Simulation summary

| Compound | Symmetry | Method | Color coordinate L* | CIE a* | CIELAB b* | CIELAB chroma C* |
|---|---|---|---|---|---|---|
| Ta2ScB6 | P6/mmm | r2SCAN | 77 | 1 | 3 | 3 |